Simulation summary

With LAK on r2SCAN geometries, we obtain for In-doped 3C-SiC (F-43m) with 3.7% of the C sites substituted (1.8×10²¹ cm⁻³) (periodic array of neutral dopants, at the undoped r2SCAN lattice, no spin-orbit coupling) (remark: not checked against measurements) a calculated mean energy of the lowest minority-spin impurity band in the gap (above the valence band edge) of 1.58 eV, a calculated bottom of the lowest minority-spin impurity band in the gap (above the valence band edge) of 1.17 eV, a calculated top of the lowest minority-spin impurity band in the gap (above the valence band edge) of 2.59 eV, a filling of the lowest minority-spin impurity band in the gap of 94 %, a share on In of the lowest minority-spin impurity band in the gap of 34 % and a share on In's neighbors of the lowest minority-spin impurity band in the gap of 30 %.
Calculations on a substitutional S impurity at a lattice site 3.7 Å beneath the (100) surface of Rh with r2SCAN+rVV10 on rescaled rev-vdW-DF2 geometries (remark: the same calculation in rev-vdW-DF2 missed its lab check on pure metals) yield a substitution energy (S taken from gaseous H2S minus H2, Rh returned to solid Rh) of 1.26 eV.